First-principles data

Within HSE06+D3(BJ), ZrMoS2Te2 in P3m1 (remark: doubtful: it includes the strain energy of another functional's geometry) is found to have a formation energy per atom of -0.9 eV/atom.
Within DFT-HSE06, MgLi2SiS4 in I-42m is found to have a formation energy per atom of -1.3 eV/atom.
W5Se2 in I4/mmm was studied in r2SCAN+D3(BJ), where its formation energy per atom equals 0.1 eV/atom.
CH3SiNO in Pnma was studied in SCAN+rVV10 (remark: doubtful: it includes the strain energy of another functional's geometry), where its formation energy per atom equals -0.4 eV/atom.
Within DFT (LDA), GaAlTe3 in Cmc2_1 (remark: doubtful: it includes the strain energy of another functional's geometry) is found to have a formation energy per atom of -0.3 eV/atom.
Cs2NaNbOF5 in I4mm was studied in SevenNet-0 (machine-learned potential), where its formation energy per atom equals -2.8 eV/atom.
Yb4As2O in I4/mmm was studied in r2SCAN+D4 (remark: doubtful: it includes the strain energy of another functional's geometry), where its formation energy per atom equals -2.2 eV/atom.
Within DFT-PBEsol, Al2B6P2Sb5As in Cm is found to have a formation energy per atom of 0.3 eV/atom.
CuAgAl2Te4 in P1 was studied in DFT-PBEsol, where its formation energy per atom equals -0.2 eV/atom.
Co7LiCu4 in Pmm2 was studied in SevenNet-0 (machine-learned potential), where its formation energy per atom equals 0.1 eV/atom.
TaWIrPt5 in Amm2 was studied in r2SCAN+rVV10, where its formation energy per atom equals -0.5 eV/atom.
CeRuSbO in P4/nmm was studied in MACE-MPA-0 (machine-learned potential), where its formation energy per atom equals -1.7 eV/atom.
InGaB2As4 in Cm was studied in DFT-PBEsol, where its formation energy per atom equals 0.0 eV/atom.
SrCuNiP2 in C2 was studied in PET-OMat-S (machine-learned potential), where its formation energy per atom equals -0.7 eV/atom.
InAl3SbAs3 in P1 was studied in r2SCAN+SOC (remark: doubtful: it includes the strain energy of another functional's geometry), where its formation energy per atom equals -0.5 eV/atom.
Ba2Fe13O22 in Cmce was studied in DFT-r2SCAN, where its formation energy per atom equals -1.7 eV/atom.